Q: What does DFT-r2SCAN give for the (20-21) surface of D019 TiCo3 (P63/mmc)?
A: The surface energy per unit area is 2.22 J/m^2.

Q: What does r²SCAN+rVV10 give for the (-121) Ti₆K₅Te₁₂ surface (P1, #1)?
A: The surface energy per unit area is 0.19 J/m^2.

Task: estimate the DFT-r2SCAN result for the (01-12) Mn₃Cr₂H₅ surface (P-3m1, #164).
Answer: surface energy per unit area 1.21 J/m^2

Task: estimate the DFT-r2SCAN result for the (10-11) surface of Ba3CrS5 (P63/mcm) (remark: perhaps lowered by a distortion).
Answer: surface energy per unit area 0.51 J/m^2